Calculated properties

Al5 Co6 Nb1 (010) (Cmmm, no. 65), film 6.1 angstroms in thickness
functional: PBEsol
nearest-neighbor distance averaged over all atoms: 2.443 Å
separation of the film's two opposite outermost atomic planes: 4.233 Å
minimum interatomic distance: 2.397 Å

C2 N1 Zr6 (101) (P42/mnm, no. 136), film 9.5 angstroms in thickness
functional: r²SCAN
nearest-neighbor distance averaged over all atoms: 2.208 Å
separation of the film's two opposite outermost atomic planes: 7.979 Å
minimum interatomic distance: 2.125 Å

F8 Mg1 Y2 (001) (C2/m, no. 12), film 8.6 angstroms in thickness
functional: HSE06
nearest-neighbor distance averaged over all atoms: 2.050 Å
separation of the film's two opposite outermost atomic planes: 7.284 Å
minimum interatomic distance: 1.904 Å

CrNi5Zn4 (P4/mmm), (110) surface, 3.6 Å film
functional: r²SCAN
nearest-neighbor distance averaged over all atoms: 2.389 Å
separation of the film's two opposite outermost atomic planes: 2.216 Å
minimum interatomic distance: 2.237 Å

YPd2Sn2 (P4/nmm), (100) surface, 8.8 Å film
functional: r²SCAN
nearest-neighbor distance averaged over all atoms: 2.735 Å
separation of the film's two opposite outermost atomic planes: 7.611 Å
minimum interatomic distance: 2.655 Å

Ag4 Al1 Au5 (110) (P4/mmm, no. 123), film 8.3 angstroms in thickness
functional: r²SCAN
nearest-neighbor distance averaged over all atoms: 2.785 Å
separation of the film's two opposite outermost atomic planes: 6.936 Å
minimum interatomic distance: 2.610 Å

Sn2BiSbTe5 (Cm), (010) surface, 12.4 Å film
functional: r²SCAN
nearest-neighbor distance averaged over all atoms: 2.915 Å
separation of the film's two opposite outermost atomic planes: 10.18 Å
minimum interatomic distance: 2.774 Å

In1 Pd2 Zr3 (110) (P4/mmm, no. 123), film 6.6 angstroms in thickness
functional: r²SCAN
nearest-neighbor distance averaged over all atoms: 2.834 Å
separation of the film's two opposite outermost atomic planes: 4.944 Å
minimum interatomic distance: 2.661 Å